Computed values

alpha-aluminum(III) oxide, Taᵢ defect, charge state +3
functional: r²SCAN
remark: such values missed their lab check
initial-state O 1s binding-energy shift from the perfect crystal (mean over 3 atoms 1.7 Å from the defect's centre): 1.86 eV
initial-state O 1s binding-energy shift from the perfect crystal (mean over 3 atoms 2.5 Å from the defect's centre): 1.39 eV
initial-state O 1s binding-energy shift from the perfect crystal (mean over 3 atoms 2.9 Å from the defect's centre): 1.92 eV

the D023 Al3Zr(114) / 7 atomic planes of Ta-terminated rock-salt TaN(111) / D023 Al3Zr(114) junction, listed from the bottom up, matched at 1:7:1 surface cells, strained by up to 3.5%, each crystal's close-packed rows turned from the last one's by 26° then 26°, the two leads aligned
functional: r²SCAN
remark: this method missed its lab check; an idealized interface
work of adhesion (between the TaN and the upper Al3Zr): 3.73 J/m²